Simulation summary

Crystal & Symmetry & Case & Functional & Result \\
\hline
C$_4$H$_{16}$B$_5$NO$_{11}$ & P1 & ε$_{biax}$ = +1.5% in the (001) plane, all other strains zero & HSE06+D3 & effective mass of electrons 0.73 m0 \\
Mn$_3$Sn & P6$_3$/mmc & +2.4% shear deformation between [0001] and [1$\bar{1}$00] & PBEsol+DMFT & calculated E$_{gap}$ 0.00 eV \\